Computed values

HfO2 (space group #137), Y_Hf by DD-RSH-CAM => yttrium displacement from the lattice site in the +1 charge state 0.11 Å